Simulation summary

r2SCAN+rVV10 predicts that a dilute Bi solute in Sb8Te9 (R-3m) (remark: it replaces Sb) has a heat of solution at saturation of 0.04 eV and a change of volume of 2.2 Å³ per solute atom.